uncovered (110) face of tungsten, surface W atom (bonded to H and 10 W, and to C and Hf of the adsorbate; 0.1 Å above the adsorbate-free surface's top heavy atom) beside reacted HfCp2Cl2 (split into C10H9ClHf (on W), H (on W) and Cl (on W)), coverage 0.88 per nm² | r²SCAN+rVV10 (remark: other products may be lower) | d_W-H 1.86 Å | minimum W–W bond length 2.68 Å | longest W-W bond distance 3.27 Å | W(surface)-C(adsorbate) bond distance 2.37 Å | W(surface)-Hf(adsorbate) bond distance 2.98 Å